Simulation summary

[DFT-r2SCAN] monoclinic HfO2 in P21/c, Nb on Hf's site next to a vacancy of O, charge +1, on the O site with 4 Hf at 2.14 to 2.25 Å, atom: O with 1 Nb at 1.93 Å and 2 Hf at 2.13 to 2.19 Å, 1.9 Å from the defect (remark: the vacancy's electrons may be shared out unevenly): O Bader charge q (ground state) = -1.23 e, change in O Bader charge relative to the perfect crystal = 0.06 e